Simulation summary

We ran SevenNet-l3i5 (machine-learned potential) on Nb incorporated on the W sublattice (site 2 of 2) in ordered W₀.₅Mo₀.₅S₀.₂₅Se₁.₇₅ [No. 156] (on 1 of 6 sublattice sites) (remark: doubtful: it includes the strain energy of another functional's geometry) and found that its energy of substitution is -0.55 eV. When a (11-20)-oriented surface of ordered Cd₀.₅Zn₀.₅S [No. 160] (4.0 Å thick film) is calculated with DFT-PBE, the VBM depth below vacuum is 6.09 eV. When a neutral vacant S site in AgBiS₂ (silver bismuth sulfide) [No. 166] (28 atoms/cell) is calculated with PBE+D3(BJ), the computed widest DOS gap near the Fermi level EF is 0.598 eV and the computed ε(lowest unoccupied) − ε(highest occupied) is 0.598 eV. In the lab, undoped AgBiS2 (phase not stated) shows an optical gap of 0.9 eV (reflectivity). When Sn substituting for Mo in WMo2TaN4 [P-6m2] (1 in 8) is calculated with DFT-PBEsol, the DOS within ~0.4 eV of EF is 0.333 states/eV per atom. When a (001)-oriented surface of Ga₂Ge₂O₇ [No. 15] (9.3 Å thick film) is calculated with HSE06@PBE, the computed VBM–CBM gap is 4.50 eV. We ran PET-OMat-S (machine-learned potential) on BaSrPb2 [Pm] and found that its cell volume per atom is 40.4 Å³/atom. When ordered In₀.₂₅Al₀.₇₅Sb [No. 25] is calculated with PBE+D3(BJ) (remark: doubtful: it includes the strain energy of another functional's geometry), the formation energy from the elements is -0.06 eV atom⁻¹. When the neutral Cu interstitial in wolframite-type indium tantalate (24 atoms/cell) is calculated with DFT-PBEsol, the computed widest DOS gap near the Fermi level EF is 1.878 eV and the computed ε(lowest unoccupied) − ε(highest occupied) is 0.000 eV. When Zn2AsI [P3m1] is calculated with DFT-PBEsol, the minimum optical phonon frequency ω_min at the Γ point (imaginary modes negative) is 31.89 cm^-1. We ran PET-OMat-S (machine-learned potential) on Si incorporated on the Sb sublattice in pyrite-type gold diantimonide (on 1 of 16 sublattice sites) and found that its energy of substitution is 0.39 eV. When the (110) surface of AgY [Pm-3m] (15.2 Å film) is calculated with DFT-PBEsol, the DOS within ~0.2 eV of EF is 0.815 states/eV per atom. When PbHfNP [R3m] is calculated with PBE+D3(BJ), the cell volume per atom is 18.4 Å³/atom. When RuFeBi₂O₆ [No. 146] is calculated with DFT-PBE, the cell volume per atom is 12.8 Å³/atom. We ran DFT-PBE on ScNaSTe [No. 160] and found that its computed lowest direct band-gap energy E_dir is 1.222 eV. We ran PET-OMAD-S (machine-learned potential) on a neutral vacant Pt site (site 3 of 4) in ordered PtSi₀.₂₅Ge₀.₇₅ [No. 6] (32-atom simulation cell, with respect to the elemental phases) and found that its E_form is 1.61 eV. We ran SCAN on Ta3Nb3W2 [Pmmm] (remark: doubtful: it includes the strain energy of another functional's geometry) and found that its formation energy from the elements is -0.01 eV atom⁻¹. When B incorporated on the O sublattice in Mn₃O₄ (manganese(II,III) oxide) [No. 141] (on 1 of 16 sublattice sites) is calculated with DFT-PBE (remark: not the ground state), the lattice parameter a is 5.890 Å, the c-axis length is 9.069 Å, the average distance from the impurity site to the 3 nearest atoms is 2.024 Å and the relative change in mean atomic volume is -3.409 %. When a (11-20)-oriented surface of InGaSbBi [No. 160] (9.1 Å thick film) is calculated with DFT (LDA), the EA is 3.93 eV. When C incorporated on the N sublattice (site 1 of 3) in ordered W₀.₈Mo₀.₂N [No. 187] (on 1 of 20 sublattice sites) is calculated with DFT-r2SCAN, the lattice parameter a is 2.866 Å, the c-axis length is 14.43 Å, the average distance from the impurity site to the 6 nearest atoms is 2.180 Å and the relative change in mean atomic volume is 0.264 %. We ran DFT-PBEsol on chalcopyrite LiInTe2 [I-42d] and found that its GH is 10.32 GPa, its Young's modulus (Voigt–Reuss–Hill average) is 27.34 GPa, its elastic constant C11 is 33.23 GPa, its elastic constant C12 is 19.84 GPa, its elastic constant C13 is 22.68 GPa and its elastic constant C33 is 38.30 GPa. We ran DFT-PBE on pyrite-type palladium diarsenide and found that its formation energy from the elements is -0.32 eV atom⁻¹. When an ultrathin sheet of InTe (indium monotelluride) is calculated with DFT-PBEsol, the VBM depth below vacuum is 5.46 eV. When Sb₂SeSTe [No. 6] is calculated with PBE+D3(BJ), the formation energy from the elements is -0.25 eV atom⁻¹. We ran DFT-PBEsol on BiAl₃O₆ [No. 146] and found that its ΘD (elastic) is 598.0 K.